DFT results

Calculations on xenotime-type EuAsO$_{4}$ with DFT (r2SCAN) yield a heat of formation of -2.29 eV atom⁻¹. With r2SCAN0, we obtain for Li$_{2}$CaMgF$_{6}$ (R3) a heat of formation of -3.72 eV atom⁻¹. With DFT (r2SCAN), we obtain for Lu6Co22P (Fm-3m) a heat of formation of -0.20 eV atom⁻¹. Calculations on CaNi$_{2}$O$_{4}$ (I4$_{1}$/a) with r2SCAN+U yield a heat of formation of -1.59 eV atom⁻¹. Calculations on Rb2Zn3S4 (Ibam) with hybrid DFT (HSE06) yield a heat of formation of -1.10 eV atom⁻¹. Calculations on ordered Cd$_{0.5}$Zn$_{0.5}$S (I-42d) with r2SCANh yield a heat of formation of -0.93 eV atom⁻¹. Calculations on BaReO$_{4}$Br (Pmn2$_{1}$) with DFT (r2SCAN) yield a heat of formation of -2.30 eV atom⁻¹. Calculations on MnSe (P-6m2) with DFT-PBE yield a heat of formation of -0.26 eV atom⁻¹. In experiments on MnSe (Fm-3m), the formation enthalpy is -0.922 eV/atom. Calculations on ZrSe2I2 (C2/m) with r2SCAN+rVV10 yield a heat of formation of -1.04 eV atom⁻¹. Calculations on C11b FeAl$_{2}$ with DFT (r2SCAN) yield a heat of formation of -0.26 eV atom⁻¹. When FeAl2 (P-1) is measured, the formation enthalpy is -18.9 kcal/mol (298 K). Calculations on CsAlTiO4 (F-43m) with DFT-PBE yield a heat of formation of -2.81 eV atom⁻¹. Calculations on NH$_{4}$SF$_{3}$ (C2/m) with r2SCAN+D4 yield a heat of formation of -0.99 eV atom⁻¹.